Simulation summary

zircon-type HfSiO4, La–H defect pair (La_{Hf}–H_{i}), charge +2, spin 1, about C1 symmetry, nucleus: O with 1 Si at 1.65 Å and 1 Hf at 2.09 Å, with the most spin by r2SCAN on HSE06 geometries (remark: the defect's images may have set the spin's place) => ¹⁷O nuclear quadrupole coupling e²Qq/h -7.80 MHz, spin density integrated over the atom's Voronoi cell 0.496 electrons
H-passivated Ge(100)-(2×1), each dimer atom bonded to one H, reaction Ge-H* + AlCl3 → Ge-Cl* + AlHCl2 (ligand's swap with surface hydrogen), surface cell area 1.28 nm² by transition-state theory on HSE06-D3(BJ)//r2SCAN+rVV10 (remark: not checked against measurements; the products lie above the transition state) => log10[k(400 °C)/s⁻¹], starting from the adsorbed state 6.6
reaction Al(N(CH3)2)3* → Al(N(CH3)2)2* + N(CH3)2* on Al/Ni-terminated NiAl(110) precovered with 2.4 acac per nm², 1.64 nm² cell, acac: acetylacetonate by RPBE//rev-vdW-DF2 => TS energy vs. gas-phase reactant 4.58 eV, ETS(covered) − ETS(clean), both relative to the gas phase 4.69 eV
F adlayer on θ-CuAl2(101) (Al/Cu termination), 1.41 nm² surface supercell by rev-vdW-DF2 (remark: not checked against measurements; lies above a mixture of thinner and denser layers in rev-vdW-DF2) => mean energy of formation per adsorbate from F2(g) at 4.3 per nm² -4.20 eV
hydroxylated monoclinic HfO2(-111), with 2.3 terminal OH and 2.3 bridging OH per nm², reaction O-H* + FeCp2 → O-Fe(C5H5)* + CpH (first ligand exchange), 1.31 nm² cell by transition-state theory on r2SCAN+rVV10 (remark: this method missed its lab check on barriers; a spin crossing wasn't calculated; its electronic state is in doubt; the path was followed in a higher electronic state) => log10[k(100 °C)/s⁻¹], starting from the adsorbed state -12.7, log10[k(200 °C)/s⁻¹], starting from the adsorbed state -7.2, log10[k(300 °C)/s⁻¹], starting from the adsorbed state -3.6, log10[k(400 °C)/s⁻¹], starting from the adsorbed state -1.0
Cu [Fm-3m, #225], substitutional-interstitial Zn-H pair (Zn on the Cu site), supercell size: 108 sites by r2SCAN (remark: not checked against measurements) => Eb of the most stable configuration found (Eb > 0 for attraction) 0.006 eV
Si3H8 adsorbed on Si-terminated TaSi2(10-12) precovered with 7.9 Br per nm², 1.53 nm² cell by rev-vdW-DF2 (remark: this method missed its lab check on clean surfaces; the surface itself rearranges; an adsorbed state may be short-lived; it may split as it lands; the layer has a lower arrangement that the search missed; may include a further rebuilding of the surface; the clean surface was searched harder than the layer; it binds differently on the clean surface) => shift in adsorption energy vs. the clean surface (positive if weaker) 0.74 eV
amorphous phase of Na2Si2O5, reaction Si-O + HF → Si-F + H-O of one molecule with one Si-O bond, single typical site: bond length 1.64 Å, Si under attack with 4 O neighbors, departing O with 2 Si neighbors and a bond angle of 130° by r2SCAN on r2SCAN+rVV10 geometries (remark: barely checked against measurements; a learned potential made the glass; other bonds change too; probably about 0.2 eV too low, to judge by coupled cluster on molecules; the search is unsure in glasses with a metal; the highest of 2 saddles; includes the molecule's move from another atom, where it may react more easily) => energy barrier relative to the most stable pre-reaction complex at the bond 1.84 eV
first intermediate in the aqueous cleavage of the Si-N bond of Si(SiH3)(NH2)2-NHSiH3 (a cluster model of silicon-rich nitride) by HF with H3O⁺, 3 further explicit waters, etchant at 1 mol/L, its parts already together, associative path; at this point: adduct by ωB97M-V/SMD//B3LYP-D4 => WBI(Si–O, new bond) 0.45
bilayer of WSSe (S-W-Se from the bottom) on WSSe (Se-W-S from the bottom) in AbA AbA stacking, biaxial strain ε = +2%, site order: bottom to top, uppercase = anion by LDA (remark: not checked against measurements) => ΔE relative to AbA BcB stacking 75.90 meV per unit cell, interlayer spacing d (between the facing atomic planes) 3.647 angstrom
silicon vacancy (V_Si) in the vicinity of the Si(001)-HfSiO4 interface, HfSiO4/Si(001) interface 1 at the upper face of the Si, 8.6 Å deep in Si, site with Si coordination number 4 by HSE06 (remark: one site in one model; shallow levels aren't counted; the defect moves or rebonds away from this site) => stable charge state q for EF = EV (Si) 1 e, defect charge state with the Fermi level at the Si conduction band edge -2 e
bimolecular gas-phase exchange WH3Cl3 + SiH4 → WH4Cl2 + SiH3Cl by transition-state theory with Eckart tunneling on CCSD(T)//ωB97X-D3(BJ) (remark: not checked against measurements; its basis overbinds saddles with such heavy atoms, so the barrier is probably too low) => log10(k∞/cm³ molecule⁻¹ s⁻¹) at 100 °C -22.7, log10(k∞/cm³ molecule⁻¹ s⁻¹) at 200 °C -20.7, log10(k∞/cm³ molecule⁻¹ s⁻¹) at 300 °C -19.3, log10(k∞/cm³ molecule⁻¹ s⁻¹) at 400 °C -18.4
gas-phase ligand exchange Sc(N(CH3)2)3 + SiH2Cl2 → Sc(N(CH3)2)2Cl + SiH2ClN(CH3)2 by ωB97M-V//ωB97X-D3(BJ) (remark: not checked against measurements) => ΔrH(298 K) -109.1 kJ/mol, free enthalpy of reaction ΔrG at 100 °C and 1 bar -113.1 kJ/mol, free enthalpy of reaction ΔrG at 200 °C and 1 bar -114.1 kJ/mol, free enthalpy of reaction ΔrG at 300 °C and 1 bar -115.0 kJ/mol, free enthalpy of reaction ΔrG at 400 °C and 1 bar -115.9 kJ/mol
Si2H6* dissociation to 2 SiH3* on the Si termination of CoSi2(111), precovered with 9.9 Cl per nm², 1.12 nm² surface supercell by rev-vdW-DF2 (remark: this method missed its lab check on clean surfaces' barriers; the surface itself rearranges; the layer has a lower arrangement that the search missed; the layer rearranges into a higher form than its reference, and a lower one may exist; may include a further rebuilding of the surface; no saddle, and the path may rise further) => barrier along the proposed path, relative to the adsorbed reactant 4.19 eV
SiCl4 on Ni(111) by rev-vdW-DF2 => ΔE_ZPE upon adsorption 0.01 eV, sum of net atomic Bader charges over the adsorbate -0.03 e, adsorption-induced work function shift Δφ for a surface area of 0.85 nm² per adsorbate -0.43 eV, harmonic ν_max of the adsorbate 595 1/cm
hydroxylated α-Al2O3(0001), with 15.3 bridging OH per nm², band of the O-H stretch of OH bonded to two Al (2 modes per cell) at the reacting site before the step O-H* + (O)2HfCl2* → (O)3HfCl* + HCl (earlier: HfCl4 binds at O-H and loses Cl as HCl, then the grafted group loses Cl as HCl to another O-H), 1.4 nm² cell by r2SCAN+rVV10 (remark: such values missed their lab check in r2SCAN+rVV10) => harmonic freq. (intensity-weighted avg.) 3789 1/cm, 0→1 transition wavenumber (Morse oscillator estimate) 3600 1/cm, harmonic vibrational frequency upon H-to-D isotopic substitution 2757 1/cm